compound; symmetry; system; theory; conduction-band effective mass [mₑ]; experimental value
Li4NCl; R-3m; -2% biaxial strain in the (0001) plane; PBEsol; 0.41; -
orthorhombic tridymite (silicon dioxide); C2221; -; r²SCAN; 0.55; SiO2 (amorphous): electron mass 0.5 m_e (film, tunnelling effective mass, thermally grown thin oxide, Fowler-Nordheim tunnelling)